tetragonal Fe2AlGe in #123, neutral aluminum-on-germanium antisite, 32-atom cell, μi = μi(pure element) by DFT-LDA (remark: doubtful: it includes the strain energy of another functional's geometry) -> defect formation energy -0.7 eV
trigonal Hf3Ti3Ge2Si in #157, neutral vacancy on the titanium sublattice, 27-atom cell, μi = μi(pure element) by HSE (remark: doubtful: it includes the strain energy of another functional's geometry) -> defect formation energy 3.5 eV
monoclinic TiSnTaS6 in #8, neutral vacancy on the sulfur sublattice (next to 2 Sn and 1 Ti), 27-atom cell, μi = μi(pure element) by r²SCAN-L (remark: doubtful: it includes the strain energy of another functional's geometry) -> defect formation energy 1.3 eV
orthorhombic Ba2Rh5Ge4 in #69, neutral interstitial nitrogen, 33-atom cell, μi = μi(pure element) by PET-OMat-S (machine-learned potential) -> defect formation energy 0.3 eV